| Compound | Space group | System | Functional | Shortest C-Si interatomic distance [Å] | Displacement of C from the ideal lattice site [Å] |
|---|---|---|---|---|---|
| NiSi | Pnma, #62 | As-C pair (As on Si's site and C off-centre on a vacant Ni site), MnP-type, supercell with 96 lattice sites, 3.09 Å apart after relaxation, sites 2.39 Å apart in the perfect lattice, no host neighbours in common, C next to 4 Si and 1 Ni atoms | DFT (r2SCAN) | 1.89 | 0.91 |